First-principles data

| compound | space group | case | experiment | functional | remark | b-axis lattice thermal conductivity at 300 K (machine-learned interatomic potential, phonon BTE) [W/(m·K)] | κ<sub>L</sub> along c at 300 K (MLIP-BTE) [W/(m·K)] |
|---|---|---|---|---|---|---|---|
| CuFeNa<sub>2</sub>O<sub>4</sub> | P2/m | temperature: 300 | - | Boltzmann equation in PET-OMat, on a structure that the potential relaxed and DFT didn't | without scattering by spins | 10.64 | 5.71 |
| MnPd<sub>5</sub>S | P4/mmm | temperature: 300 | - | Boltzmann equation in PET-OMat, on a structure that the potential relaxed and DFT didn't | without scattering by electrons or spins; metallic, and in good metals electrons carry most of the heat; the lattice part leaves out scattering by electrons, so may be too high | 3.00 | 1.27 |
| copper germanium selenide | Cc | temperature: 300 | Cu2GeSe3 (Imm2): thermal conductivity = 2.4 W/(m K) (polycrystal, 298 K) | Boltzmann equation in PET-MAD, on a structure that the potential relaxed and DFT didn't | without scattering by electrons | 3.58 | 4.18 |
| CaV3O8 | P21/m | temperature: 300 | - | Boltzmann equation in PET-OMat, on a structure that the potential relaxed and DFT didn't | without scattering by spins | 3.37 | 1.91 |
| wolframite-type manganese molybdate | - | temperature: 300 | - | Boltzmann equation in PET-OMat, on a structure that the potential relaxed and DFT didn't | without scattering by spins | 2.40 | 6.02 |
| Gd<sub>2</sub>NaTe<sub>3</sub> | C2/m | temperature: 300 | - | Boltzmann equation in PET-OMat, on a structure that the potential relaxed and DFT didn't | without scattering by electrons or spins; metallic, and in good metals electrons carry most of the heat; the lattice part leaves out scattering by electrons, so may be too high | 3.03 | 3.60 |
| Sm2NiCoO6 | P21/c | temperature: 300 | - | Boltzmann equation in PET-OMat, on a structure that the potential relaxed and DFT didn't | without scattering by spins | 4.32 | 5.37 |
| Y4C2F | R-3m | temperature: 300 | - | Boltzmann equation in PET-MAD, on a structure that the potential relaxed and DFT didn't | without scattering by electrons; metallic, and in good metals electrons carry most of the heat; the lattice part leaves out scattering by electrons, so may be too high | 5.35 | 1.70 |
| AgCoF<sub>6</sub> | P-1 | temperature: 300 | - | Boltzmann equation in PET-OMat, on a structure that the potential relaxed and DFT didn't | without scattering by spins | 2.12 | 4.03 |